Ir2CoNiAl4 (P4/mmm, No. 123), Ag_Ni center, 1 out of 4; MACE-MPA-0 (machine-learned potential); substitution energy: 1.3 eV
ScPtAgIn (F-43m), (110) surface, 11.6 Å film; r2SCAN+SOC (remark: doubtful); density of states within about 0.2 eV of the Fermi level: 0.488 states/eV per atom